First-principles data

La-Y-Pd-Au compound LaYPdAu (F-43m) by r²SCAN => mean Bader basin volume (La) 21.6 Å³, mean Bader basin volume (Y) 16.6 Å³, mean Bader basin volume (Pd) 28.1 Å³, mean Bader basin volume (Au) 30.2 Å³